Relaxed structures from a DFT study of these cases:
- tetrakis(dimethylamido)hafnium adsorbed on a full inhibitor layer of bis(dimethylamino)dimethylsilane (bound by SiMe2(NMe2)2 + H* → SiC4H12N* + C2H7N; 2.0 per nm²) on amorphous MoO3 with 4.1 OH per nm² (a model of molybdenum's native oxide)
- the reaction O-H* + Hf(NMe2)4 → O-Hf(NMe2)3* + HNMe2 (Hf(NMe2)4 = tetrakis(dimethylamido)hafnium) at a full inhibitor layer of bis(dimethylamino)dimethylsilane (bound by SiMe2(NMe2)2 + H* → SiC4H12N* + C2H7N; 2.0 per nm²) on amorphous MoO3 with 4.1 OH per nm² (a model of molybdenum's native oxide)
- the reaction O-[C4H12NSi]* + Hf(NMe2)4 → O-Hf(NMe2)3* + [C4H12NSi]NMe2 (Hf(NMe2)4 = tetrakis(dimethylamido)hafnium) at a full inhibitor layer of bis(dimethylamino)dimethylsilane (bound by SiMe2(NMe2)2 + H* → SiC4H12N* + C2H7N; 2.0 per nm²) on amorphous MoO3 with 4.1 OH per nm² (a model of molybdenum's native oxide)
- tetrakis(dimethylamido)hafnium adsorbed on a full inhibitor layer of bis(dimethylamino)dimethylsilane (bound by SiMe2(NMe2)2 + H* → SiC4H12N* + C2H7N; 2.0 per nm²), less one molecule per cell, on amorphous MoO3 with 4.1 OH per nm² (a model of molybdenum's native oxide)
- the reaction O-H* + Hf(NMe2)4 → O-Hf(NMe2)3* + HNMe2 (Hf(NMe2)4 = tetrakis(dimethylamido)hafnium) at a full inhibitor layer of bis(dimethylamino)dimethylsilane (bound by SiMe2(NMe2)2 + H* → SiC4H12N* + C2H7N; 2.0 per nm²), less one molecule per cell, on amorphous MoO3 with 4.1 OH per nm² (a model of molybdenum's native oxide)
- the reaction O-[C4H12NSi]* + Hf(NMe2)4 → O-Hf(NMe2)3* + [C4H12NSi]NMe2 (Hf(NMe2)4 = tetrakis(dimethylamido)hafnium) at a full inhibitor layer of bis(dimethylamino)dimethylsilane (bound by SiMe2(NMe2)2 + H* → SiC4H12N* + C2H7N; 2.0 per nm²), less one molecule per cell, on amorphous MoO3 with 4.1 OH per nm² (a model of molybdenum's native oxide)
- the reaction Hf(NMe2)4 → Hf(NMe2)3* + NMe2* (Hf(NMe2)4 = tetrakis(dimethylamido)hafnium) at a full inhibitor layer of bis(dimethylamino)dimethylsilane (bound by SiMe2(NMe2)2 + H* → SiC4H12N* + C2H7N; 2.0 per nm²), less one molecule per cell, on amorphous MoO3 with 4.1 OH per nm² (a model of molybdenum's native oxide)

They can include metastable forms and reference structures, such as a clean host or a free molecule. Learned potentials proposed many of the starting structures, and made any amorphous part.

A slab (C14H45HfMo24N5O75Si2), relaxed in r2SCAN+rVV10 with the first 43 atoms held:
166
Lattice="13 0 0 -6.5 11.2583 0 0 0 30" pbc="T T F"
O -2.151 4.494 6
O -0.95 9.185 7.229
O 8.567 1.091 7.396
Mo -2.117 4.834 7.626
O -1.539 6.527 7.747
O 6.435 5.624 7.984
O 9.152 5.327 8.115
O -0.499 4.087 8.322
O 10.257 3.019 8.43
O 5.813 8.746 8.506
O 2.169 2.164 8.592
O 3.189 4.625 8.637
Mo -1.074 8.255 8.609
O 0.763 7.199 8.722
Mo 8.963 1.84 8.828
O 2.924 8.847 8.979
O 7.749 3.328 9.081
Mo 7.602 5.463 9.164
O -2.623 8.65 9.317
O 4.824 2.537 9.488
Mo 2.947 3.269 9.6
O 0.022 9.267 9.84
O 9.829 0.616 9.915
O -0.38 1.605 9.937
O 7.693 7.056 9.885
Mo 1.635 8.255 9.87
Mo -0.291 3.282 9.985
O -5.095 9.765 10.029
O 7.378 1.193 10.089
Mo 6.277 8.704 10.109
O -2.503 11.09 10.23
Mo 6.331 2.698 10.397
O 1.331 3.843 10.587
O 6.424 4.612 10.554
O -1.199 6.78 10.633
O 5.244 7.024 10.683
O 5.21 9.742 10.908
Mo -3.538 9.984 10.949
O 9.081 5.018 10.977
O -1.529 3.874 11.064
O 2.178 7.141 11.236
O 3.85 4.557 11.278
O 2.118 9.838 11.312
O 2.989 2.059 11.458
Mo 9.022 0.255 11.627
O 9.07 2.444 11.683
Mo 4.897 5.765 11.884
O -2.684 8.601 11.987
O 5.996 2.46 12.062
Mo 9.658 4.032 12.281
Mo -1.507 7.225 12.259
O 7.333 8.255 12.306
O -4.094 10.889 12.352
O 10.322 0.202 12.671
O 0.167 7.718 12.773
O 7.547 0.523 12.883
O -2.154 5.745 12.938
Mo 2.705 1.703 13.141
O 0.794 1.937 13.101
O 6.095 5.102 13.071
O 3.907 6.675 13.082
Mo 1.947 7.036 13.211
O 4.56 0.841 13.513
O 11.036 3.069 13.524
O 8.551 4.383 13.577
O 1.478 5.536 13.805
O 3.22 3.118 13.887
Mo 6.249 1.204 13.959
Mo 7.277 8.395 14.036
Mo -0.583 2.268 14.318
O -1.815 7.98 14.455
O 2.19 8.121 14.525
O 5.947 9.465 14.451
O 6.559 2.854 14.645
O 7.084 6.766 14.762
O -4.238 9.039 14.776
Mo 6.749 4.785 14.87
O 2.26 0.736 14.955
H 2.976 9.376 15.001
O 11.883 0.82 15.162
O 3.482 10.175 15.341
O 6.415 0.223 15.352
O 0.014 3.321 15.493
H -1.56 10.817 15.711
O 5.355 4.967 15.768
Mo -2.546 8.293 15.98
O -2.368 10.347 16.019
O 8.061 4.691 16.179
Mo 5.065 10.2 16.247
H 9.659 2.487 16.331
O -3.466 6.844 16.344
Mo -4.252 11.053 16.469
H 8.711 1.037 16.63
O -5.999 10.653 16.643
H 0.736 6.072 16.77
H 1.898 8.384 16.931
O 5.186 8.639 16.856
C 9.183 1.894 17.117
O -1.164 8.155 17.134
H 1.13 9.945 17.2
H 3.358 6.22 17.299
H -0.588 5.091 17.411
O -3.858 9.239 17.38
H 8.397 2.5 17.57
H -0.611 2.595 17.629
O 2.559 0.91 17.685
H 3.943 3.94 17.726
C 0.363 5.568 17.665
H -4.566 8.651 17.716
C 1.421 9.01 17.688
O 4.512 11.134 17.71
Mo 8.576 5.567 17.794
H 1.079 4.78 17.923
Si 10.431 1.329 18.37
O -2.899 5.145 18.393
C 3.546 6.458 18.356
H 3.876 7.494 18.413
Si -0.053 8.151 18.401
O 7.877 7.122 18.463
H 2.164 9.238 18.457
C -1.027 2.321 18.601
C 4.168 4.181 18.773
O 7.428 4.672 18.835
N 0.213 6.51 18.769
N 4.541 5.573 18.913
H 2.586 6.372 18.886
H 7.791 0.617 19.018
H -0.262 1.741 19.124
H 4.972 3.523 19.107
H -1.22 3.241 19.153
H 3.266 3.954 19.359
H -1.07 10.083 19.503
H 6.022 10.225 19.495
H 7.563 9.351 19.566
Hf 6.293 6.3 19.678
C -0.839 9.06 19.812
N 9.665 1.044 19.869
C 8.292 0.599 19.986
H -1.095 5.367 19.987
C -0.128 5.881 20.029
H -1.775 8.584 20.114
C 6.608 9.494 20.07
N 5.906 8.241 20.2
H 0.637 5.139 20.292
H 3.977 9.093 20.381
H 1.732 10.832 20.377
H 7.732 1.248 20.672
H -0.183 9.116 20.683
H -0.166 6.619 20.83
H 6.394 3.534 20.9
C 4.654 8.406 20.914
H 11.382 1.397 21.026
H 4.131 7.449 21.025
C 10.357 1.047 21.141
H 6.812 9.944 21.054
H 10.389 0.045 21.589
N 6.584 5.523 21.555
C 6.611 4.098 21.808
H 9.849 1.712 21.853
H 4.813 8.815 21.924
H 7.599 3.774 22.171
H 6.905 7.345 22.541
H 5.872 3.815 22.572
C 6.9 6.275 22.75
H 7.885 5.994 23.151
H 6.165 6.083 23.546

A slab (C14H45HfMo24N5O75Si2, net moment 2 μB), relaxed in r2SCAN+rVV10 with the first 43 atoms held:
166
Lattice="13 0 0 -6.5 11.2583 0 0 0 30" pbc="T T F"
O -2.151 4.494 6
O -0.95 9.185 7.229
O 8.567 1.091 7.396
Mo -2.117 4.834 7.626
O -1.539 6.527 7.747
O 6.435 5.624 7.984
O 9.152 5.327 8.115
O -0.499 4.087 8.322
O 10.257 3.019 8.43
O 5.813 8.746 8.506
O 2.169 2.164 8.592
O 3.189 4.625 8.637
Mo -1.074 8.255 8.609
O 0.763 7.199 8.722
Mo 8.963 1.84 8.828
O 2.924 8.847 8.979
O 7.749 3.328 9.081
Mo 7.602 5.463 9.164
O -2.623 8.65 9.317
O 4.824 2.537 9.488
Mo 2.947 3.269 9.6
O 0.022 9.267 9.84
O 9.829 0.616 9.915
O -0.38 1.605 9.937
O 7.693 7.056 9.885
Mo 1.635 8.255 9.87
Mo -0.291 3.282 9.985
O -5.095 9.765 10.029
O 7.378 1.193 10.089
Mo 6.277 8.704 10.109
O -2.503 11.09 10.23
Mo 6.331 2.698 10.397
O 1.331 3.843 10.587
O 6.424 4.612 10.554
O -1.199 6.78 10.633
O 5.244 7.024 10.683
O 5.21 9.742 10.908
Mo -3.538 9.984 10.949
O 9.081 5.018 10.977
O -1.529 3.874 11.064
O 2.178 7.141 11.236
O 3.85 4.557 11.278
O 2.118 9.838 11.312
O 2.993 2.065 11.465
Mo 9.021 0.255 11.628
O 9.078 2.447 11.679
Mo 4.894 5.767 11.889
O -2.673 8.609 12
O 5.995 2.447 12.058
Mo 9.664 4.032 12.275
Mo -1.504 7.229 12.257
O 7.365 8.262 12.315
O -4.094 10.886 12.352
O 10.328 0.207 12.665
O 0.166 7.725 12.777
O 7.561 0.526 12.885
O -2.158 5.755 12.945
Mo 2.723 1.708 13.147
O 0.79 1.897 13.099
O 6.074 5.107 13.068
O 3.894 6.681 13.092
Mo 1.951 7.032 13.209
O 4.534 0.872 13.537
O 11.05 3.072 13.52
O 8.55 4.382 13.57
O 1.461 5.535 13.795
O 3.171 3.144 13.896
Mo 6.256 1.193 13.974
Mo 7.295 8.405 14.042
Mo -0.579 2.249 14.304
O -1.81 8 14.506
O 2.173 8.113 14.537
O 5.956 9.47 14.452
O 6.599 2.799 14.654
O 7.119 6.784 14.779
O -4.225 9.057 14.805
Mo 6.798 4.802 14.861
O 2.245 0.741 14.98
H 2.953 9.362 14.963
O 11.86 0.809 15.153
O 6.39 0.165 15.342
O 3.468 10.161 15.302
O 0.037 3.292 15.481
H -1.587 10.829 15.724
O 5.476 4.913 15.878
Mo -2.566 8.328 16.012
O -2.383 10.372 16.089
O 8.229 4.63 16.173
Mo 5.04 10.207 16.217
H 9.455 2.292 16.254
O -3.464 6.875 16.393
H 0.603 6.108 16.546
Mo -4.283 11.075 16.497
H 8.514 0.882 16.708
O -6.031 10.67 16.66
H 1.835 8.476 16.822
O 5.164 8.647 16.842
H 3.183 5.937 16.996
C 9.007 1.773 17.105
O -1.194 8.174 17.202
H 1.075 9.999 17.243
H -0.762 5.229 17.256
C 0.259 5.58 17.439
O -3.906 9.257 17.415
H 8.242 2.425 17.529
H 3.868 3.779 17.508
H -0.832 2.68 17.56
H 0.895 4.701 17.573
O 2.518 0.944 17.71
Mo 8.515 5.542 17.737
H -4.636 8.663 17.69
C 1.41 9.043 17.652
O 4.456 11.132 17.679
C 3.401 6.308 18.006
H 3.778 7.327 17.951
Si 10.305 1.294 18.334
O 7.683 7.105 18.334
Si -0.018 8.126 18.376
H 2.203 9.235 18.379
C -1.208 2.374 18.539
O 9.997 5.171 18.475
H 2.422 6.338 18.538
C 4.036 4.049 18.556
N 0.325 6.446 18.615
O 7.271 4.658 18.723
N 4.329 5.457 18.676
H -0.397 1.834 19.035
H 4.851 3.445 18.953
H 7.68 0.575 19.072
H -1.445 3.275 19.105
H 3.117 3.807 19.105
Hf 6.135 6.264 19.471
H 7.292 9.311 19.519
H 5.753 10.188 19.469
H -0.995 9.92 19.715
N 9.587 0.979 19.855
H -1.027 5.414 19.883
C 0.015 5.755 19.854
C -0.717 8.882 19.917
C 8.221 0.532 20.017
H 0.657 4.873 19.953
C 6.326 9.426 20.01
N 5.623 8.165 20.051
H -1.616 8.352 20.238
H 3.681 8.989 20.153
H 1.673 10.756 20.388
H 7.689 1.164 20.742
H 6.455 3.516 20.712
H 0.194 6.405 20.711
C 4.337 8.298 20.705
H -0.003 8.883 20.743
H 3.822 7.332 20.772
H 11.345 1.314 20.953
H 6.503 9.81 21.028
C 10.323 0.966 21.101
N 6.291 5.508 21.376
H 3.87 11.216 21.536
C 6.506 4.095 21.632
H 4.437 8.691 21.729
H 9.844 1.622 21.841
H 7.493 3.919 22.082
H 5.753 3.709 22.333
H 6.315 7.338 22.399
C 6.395 6.271 22.602
H 7.354 6.081 23.104
H 5.602 5.99 23.31

A slab (C8H28Mo24N2O75Si2), relaxed in r2SCAN+rVV10 with the first 43 atoms held:
139
Lattice="13 0 0 -6.5 11.2583 0 0 0 30" pbc="T T F"
O -2.151 4.494 6
O -0.95 9.185 7.229
O 8.567 1.091 7.396
Mo -2.117 4.834 7.626
O -1.539 6.527 7.747
O 6.435 5.624 7.984
O 9.152 5.327 8.115
O -0.499 4.087 8.322
O 10.257 3.019 8.43
O 5.813 8.746 8.506
O 2.169 2.164 8.592
O 3.189 4.625 8.637
Mo -1.074 8.255 8.609
O 0.763 7.199 8.722
Mo 8.963 1.84 8.828
O 2.924 8.847 8.979
O 7.749 3.328 9.081
Mo 7.602 5.463 9.164
O -2.623 8.65 9.317
O 4.824 2.537 9.488
Mo 2.947 3.269 9.6
O 0.022 9.267 9.84
O 9.829 0.616 9.915
O -0.38 1.605 9.937
O 7.693 7.056 9.885
Mo 1.635 8.255 9.87
Mo -0.291 3.282 9.985
O -5.095 9.765 10.029
O 7.378 1.193 10.089
Mo 6.277 8.704 10.109
O -2.503 11.09 10.23
Mo 6.331 2.698 10.397
O 1.331 3.843 10.587
O 6.424 4.612 10.554
O -1.199 6.78 10.633
O 5.244 7.024 10.683
O 5.21 9.742 10.908
Mo -3.538 9.984 10.949
O 9.081 5.018 10.977
O -1.529 3.874 11.064
O 2.178 7.141 11.236
O 3.85 4.557 11.278
O 2.118 9.838 11.312
O 3.008 2.056 11.48
Mo 9.024 0.257 11.624
O 9.054 2.452 11.708
Mo 4.894 5.77 11.882
O -2.708 8.587 11.966
O 5.974 2.451 12.06
Mo 9.647 4.043 12.301
Mo -1.508 7.232 12.257
O 7.282 8.249 12.295
O -4.084 10.894 12.359
O 10.323 0.208 12.667
O 0.176 7.726 12.747
O 7.533 0.516 12.854
O -2.146 5.754 12.944
O 0.838 2.024 13.14
O 6.116 5.104 13.05
O 3.92 6.683 13.079
Mo 2.716 1.682 13.158
Mo 1.953 7.085 13.207
O 11.042 3.08 13.525
O 4.586 0.732 13.6
O 8.568 4.409 13.616
O 3.327 3.05 13.922
O 1.506 5.608 13.874
Mo 6.282 1.207 13.973
Mo 7.215 8.392 14.025
Mo -0.564 2.333 14.352
O -1.773 8.062 14.371
O 5.899 9.477 14.443
O 2.213 8.238 14.454
O 6.548 2.906 14.64
O -4.283 8.996 14.748
O 6.979 6.771 14.753
O 2.216 0.685 14.948
Mo 6.638 4.797 14.886
H 2.991 9.523 14.919
H -2.159 10.724 14.992
O 11.957 0.865 15.176
O 3.476 10.321 15.277
O 6.591 0.308 15.358
O -0.03 3.406 15.54
O 5.16 4.976 15.626
Mo -2.514 8.247 15.916
O -2.389 10.339 15.859
H 8.944 1.222 16.239
O -3.421 6.789 16.161
Mo 5.028 10.218 16.245
H 9.838 2.743 16.294
O 7.792 4.811 16.313
H 1.997 5.756 16.507
Mo -4.283 10.976 16.451
H 1.427 9.463 16.616
O -6.019 10.527 16.649
H 2.525 7.418 16.828
O 4.984 8.65 16.83
C 9.261 2.035 16.897
O -1.152 7.977 17.091
H 8.366 2.546 17.249
C 2.224 6.483 17.295
O -3.756 9.196 17.351
O 2.529 0.815 17.675
H -4.443 8.613 17.74
C 1.106 9.569 17.653
H 0.477 10.46 17.698
O 4.5 11.191 17.683
H -1.983 6.094 17.801
H -0.594 2.526 17.887
Mo 8.596 5.587 17.881
H 3.079 6.104 17.867
H 0.402 4.683 18.09
N 1.084 6.681 18.18
Si 0.15 8.096 18.21
Si 10.289 1.355 18.285
O -2.566 5.493 18.291
O 7.877 7.073 18.31
H 1.99 9.739 18.273
C -1.237 2.365 18.756
C 0.687 5.441 18.828
H 7.46 1.538 18.896
O 8.057 4.47 19.024
H -1.547 3.342 19.132
H 1.522 5.037 19.413
H -0.64 1.869 19.525
H -0.155 5.597 19.502
N 9.327 0.886 19.611
C 7.906 1.101 19.787
C -0.746 8.312 19.82
H -1.354 9.219 19.775
H 7.392 0.154 19.996
H -1.418 7.48 20.038
H 11.002 0.049 20.569
H 7.713 1.781 20.625
C 9.939 0.222 20.746
H -0.045 8.409 20.651
H 2.971 10.504 20.926
H 9.837 0.817 21.662

A slab (C16H52HfMo24N6O75Si2), relaxed in r2SCAN+rVV10 with the first 43 atoms held:
176
Lattice="13 0 0 -6.5 11.2583 0 0 0 30" pbc="T T F"
O -2.151 4.494 6
O -0.95 9.185 7.229
O 8.567 1.091 7.396
Mo -2.117 4.834 7.626
O -1.539 6.527 7.747
O 6.435 5.624 7.984
O 9.152 5.327 8.115
O -0.499 4.087 8.322
O 10.257 3.019 8.43
O 5.813 8.746 8.506
O 2.169 2.164 8.592
O 3.189 4.625 8.637
Mo -1.074 8.255 8.609
O 0.763 7.199 8.722
Mo 8.963 1.84 8.828
O 2.924 8.847 8.979
O 7.749 3.328 9.081
Mo 7.602 5.463 9.164
O -2.623 8.65 9.317
O 4.824 2.537 9.488
Mo 2.947 3.269 9.6
O 0.022 9.267 9.84
O 9.829 0.616 9.915
O -0.38 1.605 9.937
O 7.693 7.056 9.885
Mo 1.635 8.255 9.87
Mo -0.291 3.282 9.985
O -5.095 9.765 10.029
O 7.378 1.193 10.089
Mo 6.277 8.704 10.109
O -2.503 11.09 10.23
Mo 6.331 2.698 10.397
O 1.331 3.843 10.587
O 6.424 4.612 10.554
O -1.199 6.78 10.633
O 5.244 7.024 10.683
O 5.21 9.742 10.908
Mo -3.538 9.984 10.949
O 9.081 5.018 10.977
O -1.529 3.874 11.064
O 2.178 7.141 11.236
O 3.85 4.557 11.278
O 2.118 9.838 11.312
O 3.013 2.054 11.453
Mo 9.008 0.259 11.62
O 9.055 2.467 11.723
Mo 4.905 5.762 11.888
O -2.679 8.609 11.979
O 5.963 2.443 12.054
Mo 9.659 4.054 12.297
Mo -1.499 7.234 12.259
O 7.346 8.228 12.272
O -4.09 10.892 12.354
O 10.323 0.232 12.647
O 0.168 7.729 12.765
O 7.523 0.518 12.851
O -2.136 5.75 12.949
O 0.787 1.97 13.025
O 6.133 5.122 13.036
Mo 2.696 1.7 13.127
O 3.913 6.677 13.09
Mo 1.965 7.048 13.204
O 4.528 0.808 13.626
O 11.043 3.111 13.565
O 8.595 4.438 13.635
O 1.473 5.561 13.815
O 3.205 3.107 13.889
Mo 6.268 1.212 13.976
Mo 7.218 8.394 13.993
Mo -0.553 2.275 14.292
O 5.868 9.467 14.327
O -1.852 8.027 14.434
O 2.174 8.17 14.492
O 6.613 2.872 14.622
O 7.006 6.783 14.762
O -4.332 9.062 14.762
H 2.895 9.5 14.829
O 2.093 0.736 14.908
Mo 6.733 4.806 14.909
H -2.247 10.821 15.007
O 11.908 0.823 15.125
O 3.401 10.318 15.123
O 6.528 0.252 15.334
O 0.083 3.301 15.469
O 5.215 4.911 15.602
H -2.6 4.597 15.681
O -2.494 10.438 15.872
H 9.56 2.076 15.97
Mo -2.585 8.337 15.965
Mo 4.937 10.165 16.103
O 7.823 4.756 16.329
O -3.586 6.957 16.303
H 1.735 5.636 16.399
Mo -4.406 11.052 16.421
H 8.495 0.799 16.539
O -2.539 4.564 16.647
O 4.851 8.565 16.605
H 1.523 9.302 16.577
O 6.888 10.476 16.599
C 9.03 1.699 16.847
H 2.498 7.161 16.889
H 8.292 2.442 17.142
O -1.213 8.157 17.122
C 2.024 6.254 17.257
H 6.678 7.279 17.39
O -3.828 9.341 17.412
H -0.68 2.332 17.526
O 2.32 0.931 17.631
C 1.236 9.438 17.619
O 4.395 11.034 17.601
H 5.812 4.778 17.733
H -4.571 8.799 17.7
H 0.7 10.387 17.683
H -0.115 4.736 17.761
Mo 9.172 5.242 17.832
H 2.769 5.69 17.832
N 0.88 6.563 18.104
Si 10.225 1.227 18.183
Si 0.125 8.08 18.185
H 2.141 9.51 18.227
C -1.234 2.211 18.459
C 6.818 7.14 18.467
C 0.227 5.36 18.592
C 6.268 4.819 18.722
N 7.342 5.816 18.794
H -1.446 3.2 18.857
O -3.152 6.495 18.864
H 5.837 7.283 18.933
H 7.478 7.91 18.874
H 7.484 1.365 18.959
H 6.655 3.834 18.984
O 9.128 3.995 19.036
H -0.578 1.691 19.162
H 0.925 4.762 19.193
H -0.635 5.606 19.218
H 5.481 5.085 19.433
N 9.4 0.83 19.626
C 7.977 0.963 19.843
H -3.539 8.677 19.846
C -0.599 8.401 19.86
H -1.134 9.354 19.856
H 1.017 11.25 20.073
H -1.303 7.627 20.166
H 11.156 0.124 20.537
H 0.198 8.459 20.606
C 10.082 0.177 20.723
H 7.769 1.639 20.683
Hf 8.747 5.719 20.73
H -4.839 9.542 20.693
C -3.987 8.855 20.822
H 3.214 10.41 20.868
H 10.247 2.993 20.963
H -1.085 3.527 21.2
H 5.878 6.288 21.381
H -3.243 9.382 21.437
N 8.6 7.616 21.451
C 10.892 3.608 21.594
N -2.559 4.983 21.624
H 9.931 0.719 21.667
H 5.193 4.674 21.666
N 7.299 4.813 21.868
C 5.973 5.381 21.985
H -0.643 5.776 22.04
C -1.667 5.785 22.442
H 6.7 2.881 22.484
H -2.006 6.821 22.487
H 8.434 3.223 22.638
H 10.906 3.176 22.608
C 7.439 3.659 22.728
H 7.202 8.542 22.748
C 8.085 7.887 22.783
H 5.75 5.656 23.027
H 7.808 6.963 23.292
H -4.159 8.398 23.397
H -1.614 5.394 23.469
H 7.282 3.928 23.785

A slab (C16H52HfMo24N6O75Si2), relaxed in r2SCAN+rVV10 with the first 43 atoms held:
176
Lattice="13 0 0 -6.5 11.2583 0 0 0 30" pbc="T T F"
O -2.151 4.494 6
O -0.95 9.185 7.229
O 8.567 1.091 7.396
Mo -2.117 4.834 7.626
O -1.539 6.527 7.747
O 6.435 5.624 7.984
O 9.152 5.327 8.115
O -0.499 4.087 8.322
O 10.257 3.019 8.43
O 5.813 8.746 8.506
O 2.169 2.164 8.592
O 3.189 4.625 8.637
Mo -1.074 8.255 8.609
O 0.763 7.199 8.722
Mo 8.963 1.84 8.828
O 2.924 8.847 8.979
O 7.749 3.328 9.081
Mo 7.602 5.463 9.164
O -2.623 8.65 9.317
O 4.824 2.537 9.488
Mo 2.947 3.269 9.6
O 0.022 9.267 9.84
O 9.829 0.616 9.915
O -0.38 1.605 9.937
O 7.693 7.056 9.885
Mo 1.635 8.255 9.87
Mo -0.291 3.282 9.985
O -5.095 9.765 10.029
O 7.378 1.193 10.089
Mo 6.277 8.704 10.109
O -2.503 11.09 10.23
Mo 6.331 2.698 10.397
O 1.331 3.843 10.587
O 6.424 4.612 10.554
O -1.199 6.78 10.633
O 5.244 7.024 10.683
O 5.21 9.742 10.908
Mo -3.538 9.984 10.949
O 9.081 5.018 10.977
O -1.529 3.874 11.064
O 2.178 7.141 11.236
O 3.85 4.557 11.278
O 2.118 9.838 11.312
O 3.012 2.053 11.453
Mo 9.009 0.259 11.621
O 9.056 2.467 11.723
Mo 4.905 5.762 11.888
O -2.68 8.607 11.976
O 5.963 2.443 12.054
Mo 9.659 4.054 12.297
Mo -1.499 7.234 12.259
O 7.343 8.228 12.27
O -4.089 10.892 12.355
O 10.323 0.231 12.647
O 0.169 7.728 12.764
O 7.523 0.518 12.851
O -2.136 5.749 12.949
O 0.788 1.968 13.029
O 6.132 5.121 13.037
Mo 2.697 1.7 13.128
O 3.914 6.678 13.09
Mo 1.965 7.049 13.205
O 4.529 0.808 13.628
O 11.043 3.11 13.565
O 8.594 4.437 13.634
O 1.475 5.562 13.817
O 3.208 3.108 13.886
Mo 6.269 1.211 13.977
Mo 7.216 8.395 13.991
Mo -0.554 2.274 14.294
O 5.865 9.466 14.326
O -1.85 8.031 14.426
O 2.175 8.171 14.493
O 6.614 2.871 14.622
O 7.007 6.784 14.76
O -4.333 9.064 14.756
H 2.894 9.501 14.831
O 2.097 0.74 14.916
Mo 6.737 4.805 14.907
H -2.247 10.821 15.011
O 11.907 0.823 15.128
O 3.4 10.32 15.126
O 6.531 0.252 15.334
O 0.08 3.301 15.471
O 5.221 4.912 15.605
H -2.595 4.597 15.689
O -2.494 10.434 15.874
H 9.563 2.08 15.987
Mo -2.586 8.332 15.957
Mo 4.937 10.163 16.104
O 7.829 4.752 16.326
O -3.583 6.95 16.286
H 1.736 5.651 16.413
Mo -4.406 11.046 16.423
H 8.502 0.797 16.552
O 4.849 8.563 16.603
H 1.519 9.314 16.59
O 6.887 10.473 16.596
O -2.534 4.564 16.655
C 9.036 1.697 16.864
H 2.496 7.176 16.909
O -1.215 8.153 17.115
H 8.297 2.437 17.164
C 2.022 6.267 17.273
H 6.622 7.203 17.365
O -3.833 9.328 17.404
H -0.668 2.322 17.528
O 2.321 0.914 17.644
C 1.224 9.449 17.63
O 4.4 11.029 17.606
H 5.841 4.677 17.741
H -4.576 8.785 17.688
H 0.684 10.396 17.69
H -0.116 4.745 17.768
Mo 9.168 5.24 17.833
H 2.766 5.703 17.849
N 0.875 6.573 18.118
Si 10.236 1.223 18.193
Si 0.113 8.088 18.189
H 2.125 9.524 18.244
C 6.773 7.089 18.444
C -1.221 2.206 18.462
C 0.221 5.369 18.602
C 6.278 4.76 18.736
N 7.327 5.784 18.796
H 7.42 7.883 18.826
H -1.432 3.197 18.856
O -3.18 6.515 18.853
H 5.793 7.226 18.914
H 7.497 1.349 18.972
H 6.684 3.793 19.034
O 9.148 4.002 19.045
H -0.563 1.689 19.167
H 0.918 4.771 19.205
H -0.643 5.613 19.224
H 5.472 5.026 19.424
N 9.417 0.832 19.641
H -3.586 8.686 19.819
H -1.17 9.361 19.842
C 7.995 0.966 19.862
C -0.63 8.411 19.856
H 1.038 11.257 20.113
H -1.335 7.634 20.155
H 11.179 0.148 20.559
H 0.157 8.474 20.611
H -4.927 9.536 20.617
C 10.105 0.2 20.747
H 7.789 1.659 20.689
Hf 8.734 5.74 20.729
C -4.06 8.876 20.781
H 3.243 10.432 20.908
H 10.29 3.043 20.959
H -1.053 3.617 21.183
H 5.845 6.228 21.366
N 8.546 7.641 21.431
H -3.344 9.439 21.397
C -2.075 3.672 21.586
N -2.558 5.037 21.622
H 9.953 0.755 21.682
H 5.214 4.596 21.672
N 7.313 4.81 21.882
C 5.968 5.333 21.984
H -0.661 5.868 22.052
C -1.688 5.853 22.449
H 6.774 2.871 22.533
H -2.049 6.881 22.497
H 10.958 3.24 22.598
H 8.497 3.27 22.678
C 7.997 7.928 22.746
H 7.103 8.566 22.679
C 7.489 3.676 22.762
H 5.729 5.616 23.021
H 7.726 7.009 23.266
H -4.27 8.464 23.366
H -1.632 5.458 23.474
H 7.324 3.958 23.814
